First-principles data

When monoclinic lead diselenide (C2/m) is calculated with r²SCAN+rVV10, the volume is 30.0 Å³/atom.
When Hf2NiIr (P21/m) is calculated with r²SCAN, the volume is 17.1 Å³/atom.
We ran r²SCAN on tetragonal ZrTi$_{2}$W (P4/mmm) and found that its volume is 18.1 Å³/atom.
When trigonal Mg$_{6}$Rh$_{2}$Au (P$\bar{3}$m1) is calculated with r²SCAN, the volume is 17.1 Å³/atom.
When tetragonal MgPd$_{6}$Au$_{2}$ (P4$_{2}$/mnm) is calculated with r²SCAN, the volume is 15.6 Å³/atom.
When orthorhombic ZrRhZn (Cmcm) is calculated with r²SCAN, the volume is 16.8 Å³/atom.
When Mg6PdCu2 (Immm) is calculated with r²SCAN, the volume is 17.9 Å³/atom.
We ran r²SCAN+rVV10 on Cs2YbBrCl3 (I4mm) and found that its volume is 35.6 Å³/atom.
We ran r²SCAN on TaCoIr2 (P4/mmm) and found that its volume is 14.1 Å³/atom.
We ran r²SCAN+rVV10 on AgHg2I5 (P1) and found that its volume is 38.6 Å³/atom.
When monoclinic CsKCoI$_{4}$ (P2$_{1}$/m) is calculated with r²SCAN+U+rVV10, the volume is 42.2 Å³/atom.
When rhombohedral CoGaO$_{3}$ (R$\bar{3}$) is calculated with r²SCAN+U, the volume is 9.1 Å³/atom.
When trigonal MgRhAsO$_{6}$ (P$\bar{3}$1c) is calculated with r²SCAN, the volume is 10.4 Å³/atom.
We ran r²SCAN+U on monoclinic Sr$_{2}$CoO$_{4}$ (P2$_{1}$/c) and found that its volume is 14.9 Å³/atom.
When monoclinic Li$_{2}$CuCdF$_{6}$ (C2/c) is calculated with r²SCAN+U, the volume is 12.0 Å³/atom.
When orthorhombic Sr$_{3}$Zn$_{2}$Al (Pnma) is calculated with r²SCAN, the volume is 32.7 Å³/atom.
When Rb3Ac2UTe6 (C2/m) is calculated with r²SCAN+rVV10, the volume is 41.7 Å³/atom.
When tetragonal Rb$_{3}$IrO$_{4}$ (I4/mmm) is calculated with r²SCAN, the volume is 19.8 Å³/atom.
When trigonal SrYAgBr$_{6}$ (P$\bar{3}$1c) is calculated with r²SCAN+rVV10, the volume is 32.6 Å³/atom.
We ran r²SCAN on trigonal KCoZnH$_{6}$ (P312) and found that its volume is 10.7 Å³/atom.
When tetragonal CoPd$_{12}$In$_{3}$ (P4/mmm) is calculated with r²SCAN, the volume is 15.5 Å³/atom.
When monoclinic CuMnGaSe$_{3}$ (Cm) is calculated with r²SCAN, the volume is 22.9 Å³/atom.
We ran r²SCAN+U+rVV10 on Rb3AgMn2Br9 (P-3m1) and found that its volume is 30.1 Å³/atom.
We ran r²SCAN on monoclinic Ni$_{6}$CuAl$_{3}$ (P2$_{1}$/m) and found that its volume is 11.3 Å³/atom.
When La2CuTiO6 (P21/c) is calculated with r²SCAN, the volume is 12.3 Å³/atom.
When CsRb3P2O7 (C2/m) is calculated with r²SCAN, the volume is 18.3 Å³/atom.
When orthorhombic Zr$_{2}$Se$_{3}$S (Pmn2$_{1}$) is calculated with r²SCAN+rVV10, the volume is 25.4 Å³/atom.
We ran r²SCAN+rVV10 on orthorhombic K$_{2}$NaCaCl$_{5}$ (Cmc2$_{1}$) and found that its volume is 27.3 Å³/atom.
When monoclinic RbCoTiTe$_{3}$ (P2$_{1}$/m) is calculated with r²SCAN+rVV10, the volume is 29.2 Å³/atom.
When monoclinic CuScSnS$_{3}$ (P2$_{1}$/m) is calculated with r²SCAN, the volume is 20.1 Å³/atom.
When cubic BaAuSi (P2$_{1}$3) is calculated with r²SCAN, the volume is 26.5 Å³/atom.
When triclinic C$_{30}$H$_{44}$N$_{2}$O$_{4}$ (P$\bar{1}$) is calculated with r²SCAN+rVV10, the volume is 8.2 Å³/atom.